| Formula | Case | Functional | Remark | Result |
|---|---|---|---|---|
| O adsorbed at 1.6 per nm² on Ge(100)-(2×1) with one H terminating each dimer atom | reaction 1/2 O2(g) → O(surface), simulation cell with a 1.28 nm² cross-section parallel to the surface | HSE06//r2SCAN+rVV10 | r2SCAN+rVV10 missed its lab check on metals; a rebuilt layer, which a real surface needn't reach | average reaction energy from zero to this coverage -2.49 eV; interval-averaged reaction energy (coverage from 0.8/nm² to the current coverage) -2.55 eV |
| initially bare Au(111), after adsorbing 1.1 Cl per nm² | reaction Cl(g) → Cl(surface), 0.87 nm² cell | r2SCAN+rVV10 | this method missed its lab check | average reaction energy from zero to this coverage -2.65 eV |
| α-quartz SiO2(10-10) with 7.6 vicinal silanols per nm², after adsorbing 3.1 HF per nm² | reaction HF(g) → HF(surface, split or whole), simulation cell with a 1.31 nm² cross-section parallel to the surface | (RPA+rSE)@PBEsol//r2SCAN+rVV10 | not checked against measurements | average reaction energy from zero to this coverage -0.82 eV |
| GaN(10-10), with one OH on each top Ga and one H on each top N, after replacing 1.0 OH per nm² by Br | reaction OH(surface) + 1/2 Br2(g) → Br(surface) + 1/2 O2(g) + 1/2 H2(g), 0.99 nm² cell | RPBE//r2SCAN+rVV10 | not checked against measurements | average reaction energy from zero to this coverage 1.35 eV |
| β-phase Si3N4(10-10) with 4.5 NH2 and 4.5 NH per nm² and 6.0 HF per nm² adsorbed on it | reaction HF(g) → HF(surface, split or whole), simulation cell with a 1.32 nm² cross-section parallel to the surface | rev-vdW-DF2//r2SCAN+rVV10 | not checked against measurements | average reaction energy from zero to this coverage -1.34 eV; interval-averaged reaction energy (coverage from 4.5/nm² to the current coverage) -1.05 eV |
| fluorinated anatase TiO2(001) with 4.7 terminal F per nm², after replacement of 0.8 O per nm² by 2 F each | reaction O(surface) + 2 HF(g) → 2 F(surface) + H2O(g), simulation cell with a 1.28 nm² cross-section parallel to the surface | rev-vdW-DF2//r2SCAN+rVV10 | not checked against measurements; a rebuilt layer, which a real surface needn't reach | average reaction energy from zero to this coverage -1.29 eV |
| initially bare InP(110), after adsorbing 5.4 I per nm² | reaction I(g) → I(surface), 1.47 nm² cell | HSE06//r2SCAN+rVV10 | r2SCAN+rVV10 missed its lab check on metals; a rebuilt layer, which a real surface needn't reach | average reaction energy from zero to this coverage -2.14 eV |
| (1-102) surface of α-Al2O3 with 4.1 HF per nm² adsorbed on the clean surface | reaction HF(g) → HF(surface, split or whole), simulation cell with a 1.22 nm² cross-section parallel to the surface | HSE06//r2SCAN+rVV10 | not checked against measurements | average reaction energy from zero to this coverage -2.03 eV; interval-averaged reaction energy (coverage from 1.6/nm² to the current coverage) -2.03 eV |
| S adsorbed on clean W(110), coverage 4.7 nm⁻² | reaction H2S(g) → S(surface) + H2(g), simulation cell with a 0.85 nm² cross-section parallel to the surface | r2SCAN+rVV10 | this method missed its lab check | average reaction energy from zero to this coverage -3.25 eV |
| I adsorbed on clean Rh(111), coverage 1.3 nm⁻² | reaction I(g) → I(surface), simulation cell with a 0.75 nm² cross-section parallel to the surface | rev-vdW-DF2//r2SCAN+rVV10 | r2SCAN+rVV10 missed its lab check; its electronic state is in doubt; r2SCAN+rVV10's magnetism here may be an artefact | average reaction energy from zero to this coverage -3.38 eV |
| hydroxylated m-ZrO2(001) (7.5 bridging OH nm⁻²) after exchange of 0.9 OH nm⁻² for F | reaction OH(surface) + HF(g) → F(surface) + H2O(g), simulation cell with a 1.07 nm² cross-section parallel to the surface | r2SCAN+rVV10 | not checked against measurements | average reaction energy from zero to this coverage -0.49 eV |
| initially clean ZrN(100) after adsorption of 4.8 S atoms per nm² | reaction H2S(g) → S(surface) + H2(g), simulation cell with a 0.84 nm² cross-section parallel to the surface | r2SCAN+rVV10 | not checked against measurements; a rebuilt layer, which a real surface needn't reach | average reaction energy from zero to this coverage -1.67 eV |
| diamond(111), with one H on each top C atom, after adsorbing 2.3 H per nm² | reaction 1/2 H2(g) → H(surface), simulation cell with a 0.88 nm² cross-section parallel to the surface | r2SCAN+rVV10 | this method missed its lab check on metals; a rebuilt layer, which a real surface needn't reach | average reaction energy from zero to this coverage 1.09 eV |
| initially bare monoclinic WO3(001), after replacing 3.7 O per nm² by 2 Cl each | reaction O(surface) + 2 HCl(g) → 2 Cl(surface) + H2O(g), 1.08 nm² cell | rev-vdW-DF2//r2SCAN+rVV10 | not checked against measurements | average reaction energy from zero to this coverage -0.60 eV; interval-averaged reaction energy (coverage from 2.8/nm² to the current coverage) -0.90 eV |
| initially bare Si0.5Ge0.5(100), with buckled dimers (p(2×2)), after adsorbing 1.6 Cl per nm² | reaction Cl(g) → Cl(surface), 1.23 nm² cell | r2SCAN+rVV10 | this method missed its lab check on metals; one random arrangement of the alloy | average reaction energy from zero to this coverage -3.88 eV |
| 4H-SiC(000-1) slab whose top C atoms each carry one H, after adsorbing 8.1 H per nm² | reaction 1/2 H2(g) → H(surface), simulation cell with a 0.98 nm² cross-section parallel to the surface | RPBE//r2SCAN+rVV10 | r2SCAN+rVV10 missed its lab check on metals; a rebuilt layer, which a real surface needn't reach; on the hexagonally stacked one of this polytype's two terraces | average reaction energy from zero to this coverage 0.23 eV; interval-averaged reaction energy (coverage from 6.1/nm² to the current coverage) 0.37 eV |
| HBr-adsorbed bixbyite Y2O3(111) (0.5 HBr/nm², initially bare) | reaction HBr(g) → HBr(surface, split or whole), simulation cell with a 1.94 nm² cross-section parallel to the surface | r2SCAN+rVV10 | not checked against measurements | average reaction energy from zero to this coverage -3.66 eV |
| VN(100), initially unterminated, after 3.0 N/nm² were exchanged for 3 Cl each | reaction N(surface) + 3/2 Cl2(g) → 3 Cl(surface) + 1/2 N2(g), simulation cell with a 0.67 nm² cross-section parallel to the surface | r2SCAN+rVV10 | not checked against measurements; a rebuilt layer, which a real surface needn't reach; its electronic state is in doubt | average reaction energy from zero to this coverage -4.94 eV |
| N adsorbed on clean Nb(110), coverage 13.0 nm⁻² | reaction N(g) → N(surface), simulation cell with a 0.92 nm² cross-section parallel to the surface | r2SCAN+rVV10 | this method missed its lab check; a rebuilt layer, which a real surface needn't reach | average reaction energy from zero to this coverage -7.67 eV |
| hydroxylated rutile SnO2(110) bearing 4.7 terminal and 4.7 bridging OH nm⁻², in which Br has replaced 2.3 OH nm⁻² | reaction OH(surface) + 1/2 Br2(g) → Br(surface) + 1/2 O2(g) + 1/2 H2(g), simulation cell with a 1.29 nm² cross-section parallel to the surface | rev-vdW-DF2//r2SCAN+rVV10 | not checked against measurements; sensitive to the slab's thickness | average reaction energy from zero to this coverage 1.57 eV |
| initially clean GaAs(110) after adsorption of 4.4 H atoms per nm² | reaction 1/2 H2(g) → H(surface), simulation cell with a 1.35 nm² cross-section parallel to the surface | rev-vdW-DF2//r2SCAN+rVV10 | r2SCAN+rVV10 missed its lab check on metals | average reaction energy from zero to this coverage -0.06 eV; interval-averaged reaction energy (coverage from 3.0/nm² to the current coverage) -0.12 eV |
| N adsorbed on clean Ag(111), coverage 3.5 nm⁻² | reaction 1/2 N2(g) → N(surface), simulation cell with a 0.86 nm² cross-section parallel to the surface | r2SCAN+rVV10 | this method missed its lab check; a rebuilt layer, which a real surface needn't reach | average reaction energy from zero to this coverage 2.67 eV; interval-averaged reaction energy (coverage from 1.2/nm² to the current coverage) 2.57 eV |
| originally bare rutile-type GeO2(110) slab with 2.8 O nm⁻² removed and 2 Br added in place of each | reaction O(surface) + 2 HBr(g) → 2 Br(surface) + H2O(g), simulation cell with a 1.07 nm² cross-section parallel to the surface | HSE06//r2SCAN+rVV10 | not checked against measurements; sensitive to the slab's thickness | average reaction energy from zero to this coverage -0.68 eV; interval-averaged reaction energy (coverage from 1.9/nm² to the current coverage) -0.23 eV |
| initially clean Si(111)-(2×2) adatom–rest-atom surface after adsorption of 3.9 Cl atoms per nm² | reaction 1/2 Cl2(g) → Cl(surface), simulation cell with a 1.53 nm² cross-section parallel to the surface | rev-vdW-DF2//r2SCAN+rVV10 | r2SCAN+rVV10 missed its lab check on metals | average reaction energy from zero to this coverage -2.56 eV; interval-averaged reaction energy (coverage from 2.6/nm² to the current coverage) -2.40 eV |